DFT results

Compound & Symmetry & Method & Effective mass of electrons [m0] \\
\hline
CsKH2F4 & I422 & DFT (LDA) & 0.51 \\
LiGaSSe & Pmn21 & DFT (PBEsol) & 0.25 \\